First-principles data

When a Si substitutional on Ga (SiGa) in indium gallium sulfide InGaS3 (Cmc21, no. 36) is calculated with HSE06 (remark: further charges may be stable), the (+1/0) thermodynamic transition level above the valence band edge is 2.74 eV and the donor ionization energy (+1/0) is 0.04 eV.

In the lab, ZnTe (F-43m) shows a defect level above the valence band of 1.4 eV (for Cr, acceptor (-/0), substitutional on cation site). When Cr on Zn's site in ZnTe (F-43m) is calculated with HSE06, the (+1/0) thermodynamic transition level above the valence band edge is 0.11 eV, the donor ionization energy (+1/0) is 2.21 eV, the acceptor ionization energy (0/−1) is 1.29 eV and the (0/−1) thermodynamic transition level below the conduction band edge is 1.03 eV.

We ran DD-RSH-CAM on the Te vacancy (VTe) in Ga2Ag2TeS3 (C2, no. 5) and found that its (+2/0) thermodynamic transition level above the valence band edge is 1.26 eV, its (+2/0) thermodynamic transition level below the conduction band edge is 1.07 eV, its acceptor ionization energy (0/−1) is 1.50 eV, its (0/−1) thermodynamic transition level below the conduction band edge is 0.83 eV, its (−1/−2) thermodynamic transition level above the valence band edge is 1.96 eV and its (−1/−2) thermodynamic transition level below the conduction band edge is 0.36 eV.

When Sc2SbSe (101) (Pnma, no. 62) (outermost layer Se, subsurface Sc) is calculated with r2SCAN, the Se surface-atom displacement along the outward normal, referenced to the slab center is 0.07 Å.